DFT results

crystal	system	functional	remark	Fermi-contact hyperfine coupling a for silicon-29 [MHz]	A_dip(²⁹Si) (A∥ = A_iso + 2A_dip) [MHz]
4H-SiC	(Ti_Si + Cl_C) complex, 4H polytype, charge +2, spin 1/2, on the quasi-cubic site of C and the quasi-cubic site of Si, about Cs symmetry, nucleus: Si with 4 C at 1.85 to 1.94 Å, 2.67 Å from the atom with the most spin, mean of 2 alike	PBEsol on HSE06 geometries	the isotropic part lacks core polarization	-25.9	-0.66